crystal; case; method; remark; net GPC (Mo, 300 °C) [atoms/nm²]
thermal ALD of Mo on Mo(111) from Mo(PhEt)2, then NH3; doses: 10 Pa for 2 s then 100 Pa for 10 s, with 5 s purges, PhEt: ethylbenzene; a mean-field microkinetic model on optB88-vdW//rev-vdW-DF2 (worse than guessing on published processes); "this model missed its lab check; the precursor already loosens a ligand as it lands; the model has no sink for the precursor's carbon, so any that stays limits growth; saturation is unsure, as dense layers rebuild the surface; no growth of Mo, with solid C favoured; that may be false, as this functional puts deposition too far uphill; a gap in growth may be false, as a full layer can jam in the model"; 0.00